Simulation summary

| compound | case | functional | remark | result |
|---|---|---|---|---|
| Cu_3 cluster on H-terminated Si₀.₅Ge₀.₅(100)-(2×1) (one H per dimer atom) | lowest-energy isomer identified, without surface reaction | r2SCAN+rVV10 | this method missed its lab check; an atom lies within the surface; includes the cost of raising sunken adatoms to the surface; rests on an intact structure that is metastable against reacting with the surface; the flat form isn't level | Eb/n relative to isolated adatoms (positive = attractive) 0.50 eV; adatom detachment energy (one atom, final state an isolated adatom) 0.70 eV |
| Mn_2 on clean Ge(100)-p(2×2) with buckled dimers | most stable isomer identified, with any surface reaction | r2SCAN+rVV10 | this method missed its lab check; an atom lies within the surface; it reacts with the surface, and a lower structure may well be missing; its magnetic state differs between methods | Eb/n relative to isolated adatoms (positive = attractive) 0.09 eV |
| cluster of 3 Rh atoms on freestanding single-layer MoS₂ with one S vacancy per 16 top-layer S sites | lowest-energy isomer identified, without surface reaction | GGA-PBEsol | the same calculation in r2SCAN+rVV10 missed its lab check; each separated part has a vacancy of its own | Eb/n relative to isolated adatoms (positive = attractive) -0.21 eV; adatom detachment energy (one atom, final state an isolated adatom) 0.13 eV |
| a 3-atom Mn cluster on monolayer WSe2 | lowest form found, unreacted with the surface | r2SCAN+rVV10 | this method missed its lab check | Eb/n relative to isolated adatoms (positive = attractive) 0.77 eV; adatom detachment energy (one atom, final state an isolated adatom) 1.42 eV; per-atom atomization energy of the supported cluster, to free atoms and the bare surface 1.29 eV |
| supported Cu_5 cluster on Mo(110) with a half-monolayer (2×1) adlayer of O in 3-fold hollows | lowest-energy isomer identified, without surface reaction | RPBE | the same calculation in r2SCAN+rVV10 missed its lab check; a larger cell may hold a lower, longer shape | Eb/n relative to isolated adatoms (positive = attractive) 0.16 eV; adatom detachment energy (one atom, final state an isolated adatom) 0.12 eV; energy per atom relative to the bulk metal 0.73 eV; per-atom atomization energy of the supported cluster, to free atoms and the bare surface 2.31 eV |
| cluster of 3 Ag atoms on the bare TiN(100) surface | lowest-energy isomer identified, without surface reaction | r2SCAN+rVV10 | this method missed its lab check | Eb/n relative to isolated adatoms (positive = attractive) 0.42 eV; adatom detachment energy (one atom, final state an isolated adatom) 0.86 eV; energy per atom relative to the bulk metal 1.18 eV; per-atom atomization energy of the supported cluster, to free atoms and the bare surface 1.99 eV |
| a 5-atom Ru cluster on monolayer h-BN | lowest form found, unreacted with the surface | r2SCAN+rVV10 | this method missed its lab check | Eb/n relative to isolated adatoms (positive = attractive) 2.43 eV; adatom detachment energy (one atom, final state an isolated adatom) 3.80 eV; energy per atom relative to the bulk metal 3.35 eV; per-atom atomization energy of the supported cluster, to free atoms and the bare surface 3.32 eV; fragmentation energy into adsorbed clusters of 3 and 2 atoms 4.71 eV |
| cluster of 2 Ru atoms on the bare MgO(100) surface | lowest-energy isomer identified, without surface reaction | GGA-PBEsol | the same calculation in r2SCAN+rVV10 missed its lab check | Eb/n relative to isolated adatoms (positive = attractive) 1.56 eV; adatom detachment energy (one atom, final state an isolated adatom) 3.12 eV; energy per atom relative to the bulk metal 4.53 eV; per-atom atomization energy of the supported cluster, to free atoms and the bare surface 3.24 eV |